Compound, Space group, Method, Remark, Formation energy per atom [eV/atom]
Mg3TaAu4, P4/mmm, OFR2, -, -0.40
Ti4MoCo, Cmmm, r2SCAN meta-GGA, -, -0.12
Nb2Y2CSi2, "C2/m, no. 12", OFR2, doubtful: it includes the strain energy of another functional's geometry, -0.66
Cu5Al, "P2/m, no. 10", TM, doubtful: it includes the strain energy of another functional's geometry, -0.09
SnIr6Ge, "P42/mcm, no. 132", SevenNet-l3i5 (machine-learned potential), doubtful: it relaxed to a cell whose proportions differ from the given one's by over 8%, -0.03
InMoIr2, P4/mmm, DFT (PBEsol), -, -0.21
CoRu, "Pmma, no. 51", BEEF-vdW, doubtful, 0.12
TaBiSe4, "Pnna, no. 52", DFT (PBEsol), -, -0.37
In3Au8Ag, "R3m, no. 160", BEEF-vdW, doubtful: it includes the strain energy of another functional's geometry, -0.01
Mn2NiGe, P4/mmm, RPA@PBEsol, doubtful: it includes the strain energy of another functional's geometry, -0.16
Ti3CrN4, R-3m, r2SCAN meta-GGA, doubtful: it includes the strain energy of another functional's geometry, -1.66
ZrHf4S9Te, "P3m1, no. 156", r2SCAN+D3(BJ), -, -1.79
CuAgSe2, "P21/c, no. 14", DFT (PBEsol), -, -0.06
CdPbTe2, "R3m, no. 160", DFT (PBEsol), -, -0.22
Bi3PbO7, "C2221, no. 20", MACE-MPA-0 (machine-learned potential), -, -1.24
Ga2Mn2Y2Ge, "C2/m, no. 12", PET-OMat-S (machine-learned potential), -, -0.37
Pd2Co9Fe, "P3m1, no. 156", r2SCAN meta-GGA, -, 0.05
GaKSe2, "I-42d, no. 122", PET-OMAD-S (machine-learned potential), -, -0.90
Fe3Nb, "Pm-3m, no. 221", r2SCAN meta-GGA, doubtful, 0.20
Cu2ScZrSi2, "P21/m, no. 11", r2SCAN meta-GGA, -, -0.69
Pt6NiFe, "I4/mmm, no. 139", rMS-RPBEl, doubtful: it includes the strain energy of another functional's geometry, -0.17
CuGeF6, "P-31c, no. 163", DFT (PBEsol), -, -2.05
TiZr2SrBa2O9, "P-3m1, no. 164", HSE06 hybrid DFT, -, -3.40
Cu4LiS4, "P-3m1, no. 164", AM05, -, -0.38